Computed values

* CrGa2O4 [P-3m1, trigonal]: rVV10+SOC density of states within about 0.2 eV of the Fermi level 0.330 states/eV per atom, largest spin moment on one atom 3.141 μB, largest orbital moment on one atom, in size 0.033 μB
* β-divanadium nitride [P-31m, trigonal]: SCAN+rVV10 formation energy -1.15 eV/atom [measured: formation enthalpy = -264.5 kJ/mol (298 K)]
* ordered In0.25Ga0.5Al0.25P [C2/m, monoclinic]: HSE06 volume 17.7 Å³/atom
* K2HfRuO6 [Fm-3m, cubic], cell parameters taken from K2NbRuO6: r2SCAN mean distance to the nearest neighbour 2.081 Å, mean distance from the Hf site to its 6 nearest neighbours 2.042 Å